{"formula": "zircon-type hafnium(IV) silicate", "case": "fluorine–vacancy defect pair (F_O–Vac_O), charge 0, spin 1/2, about Cs symmetry, nucleus: F with 2 Hf at 2.06 to 2.27 Å and 1 Si at 2.35 Å, part of the defect, 2.35 Å from the atom with the most spin", "xc": "HSE06 hybrid DFT", "remark": "this charge is never the stable one; in a test radical the isotropic part was over 25% off the all-electron value", "smallest-magnitude principal value of the ¹⁹F hyperfine tensor [MHz]": 474, "¹⁹F principal hyperfine coupling constant (intermediate in magnitude) [MHz]": 476, "principal fluorine-19 hyperfine coupling of greatest magnitude [MHz]": 633, "core contribution to the ¹⁹F Fermi-contact hyperfine coupling [MHz]": -25.3}
{"formula": "hafnium(IV) oxide", "sg": "Pca2_1", "case": "fluorine–strontium defect pair (F_O–Sr_Hf), charge 0, spin 1/2, on the O site with 3 Hf at a mean 2.10 Å, about C1 symmetry, nucleus: F with 2 Hf at 2.09 to 2.18 Å and 1 Sr at 2.44 Å, part of the defect, 3.4 Å from the atom with the most spin", "xc": "HSE06 hybrid DFT", "remark": "this charge is never the stable one; the electron may be partly the host's own; in a test radical the isotropic part was over 25% off the all-electron value", "smallest-magnitude principal value of the ¹⁹F hyperfine tensor [MHz]": -1.38, "¹⁹F principal hyperfine coupling constant (intermediate in magnitude) [MHz]": -1.83, "principal fluorine-19 hyperfine coupling of greatest magnitude [MHz]": 2.25, "core contribution to the ¹⁹F Fermi-contact hyperfine coupling [MHz]": 0.06}